An Au-on-Cu substitution (Au_Cu) in AlCuNiZr (F-43m) (1-in-8 replacement) was studied in r²SCAN, where its density of states within about 0.4 eV of the Fermi level equals 0.451 states/eV per atom. Within r²SCAN, Hg substituting for Ga (site 1 of 3) in Sr2Au3CuGa4 (C222) (1 in 12) is found to have a density of states within about 0.4 eV of the Fermi level of 0.412 states/eV per atom. Pt substituting for Au in TiAu2Cu (P4/mmm) (1 in 16) was studied in PBEsol (remark: doubtful: the cells may differ in a second way, such as a distortion that only some of them made, so their differences needn't come from the stated change), where its density of states within about 0.4 eV of the Fermi level equals 0.706 states/eV per atom, its spin polarisation near the Fermi level equals 16.00 %, its net spin moment of the cell equals 5.103 μB and its largest spin moment on one atom equals 0.592 μB. Ba2Zn2GeSn (P-6m2) was studied in LDA, where its density of states within about 0.4 eV of the Fermi level equals 0.366 states/eV per atom. A neutral Li interstitial (Li_i) in CoCaTeO6 (P312) (27-atom supercell) was studied in r²SCAN+rVV10 (remark: doubtful: the run may have ended in a false, metastable or unconverged electronic or spin state), where its density of states within about 0.4 eV of the Fermi level equals 0.370 states/eV per atom, its spin polarisation near the Fermi level equals -81.53 % and its largest spin moment on one atom equals 0.565 μB. A neutral In vacancy (site 2 of 3) in Cu2In3Ga (P-4m2) (24-atom cell) was studied in HSE06, where its density of states within about 0.4 eV of the Fermi level equals 0.319 states/eV per atom. Within r²SCAN, a Nb-on-Ti substitution (Nb_Ti) in PtCoMnTi (F-43m) (1-in-8 replacement) is found to have a density of states within about 0.4 eV of the Fermi level of 0.490 states/eV per atom, a spin polarisation near the Fermi level of 41.28 %, a net spin moment of the cell of 47.98 μB and a largest spin moment on one atom of 3.885 μB. An Au-on-Cu substitution (Au_Cu) in CuAg3 (P4/nmm) (25% Au doping) was studied in HSE06, where its density of states within about 0.4 eV of the Fermi level equals 0.226 states/eV per atom. Ga3Zn6Au3Sr2Ba (Fmm2) was studied in HSE06, where its density of states within about 0.4 eV of the Fermi level equals 0.396 states/eV per atom. An I-on-S substitution (I_S) (site 1 of 4) in 6R-tantalum disulphide (25% I doping) was studied in HISS, where its density of states within about 0.4 eV of the Fermi level equals 0.413 states/eV per atom. Be2Hf (Cmmm) was studied in OFR2, where its density of states within about 0.4 eV of the Fermi level equals 0.566 states/eV per atom. Within SCAN+rVV10, a neutral vacancy on the Zr sublattice (V_Zr) (next to 6 Mg and 6 Zr) in Zr5Mg4 (I4/mmm) (27-atom supercell) (remark: doubtful: the average over energy may be far from the value at the Fermi level itself, and can even change the other way) is found to have a density of states within about 0.4 eV of the Fermi level of 0.981 states/eV per atom. Within r²SCAN, SnRu (Cmmm) is found to have a density of states within about 0.4 eV of the Fermi level of 0.773 states/eV per atom, a spin polarisation near the Fermi level of -48.99 % and a largest spin moment on one atom of 0.812 μB. A Mo-on-Ti substitution (Mo_Ti) (site 2 of 3) in TaTiC2 (R-3m) (25% Mo doping) was studied in SOGGA, where its density of states within about 0.4 eV of the Fermi level equals 0.330 states/eV per atom. Within r²SCAN+SOC, K substituting for Ba in cubic perovskite BaMoO3 (Pm-3m) (1 in 8) (remark: doubtful) is found to have a density of states within about 0.4 eV of the Fermi level of 0.364 states/eV per atom. A Ti-on-Zr substitution (Ti_Zr) in Ni9ZrMg2 (R-3m) (1-in-4 replacement) was studied in vdW-DF2, where its density of states within about 0.4 eV of the Fermi level equals 1.013 states/eV per atom. Al3CaGe (P1) was studied in HSE06, where its density of states within about 0.4 eV of the Fermi level equals 0.350 states/eV per atom. SrAgO2 (P4/mmm) was studied in r²SCAN, where its density of states within about 0.4 eV of the Fermi level equals 0.151 states/eV per atom. Within MS-B86bl, a neutral Ag vacancy in Ag2Cu3 (P42/m) (30-atom cell) is found to have a density of states within about 0.4 eV of the Fermi level of 0.291 states/eV per atom. Sn substituting for V in 1T-VSe2 (P-3m1) (1 in 9) was studied in LDA (remark: not the ground state; doubtful), where its density of states within about 0.4 eV of the Fermi level equals 0.686 states/eV per atom. Within r²SCAN+rVV10, a Pb-on-vanadium substitution (Pb_V) in vanadium(IV) oxide(R) (1-in-8 replacement) is found to have a density of states within about 0.4 eV of the Fermi level of 0.349 states/eV per atom, a spin polarisation near the Fermi level of 98.47 %, a net spin moment of the cell of 7 μB and a largest spin moment on one atom of 1.062 μB. A S-on-C substitution (S_C) (site 2 of 4) in MoNbZr6C8 (C2/m) (1-in-24 replacement) was studied in PBEsol (remark: doubtful: the cell's symmetry or starting geometry may have kept it from a lower structure), where its density of states within about 0.4 eV of the Fermi level equals 0.257 states/eV per atom. A Zn-on-Al substitution (Zn_Al) (site 3 of 4) in Al2GaN2As (P3m1) (1-in-16 replacement) was studied in HSE06, where its density of states within about 0.4 eV of the Fermi level equals 0.054 states/eV per atom. Nb2TiN3 (P-6m2) was studied in HSEsol, where its density of states within about 0.4 eV of the Fermi level equals 0.298 states/eV per atom.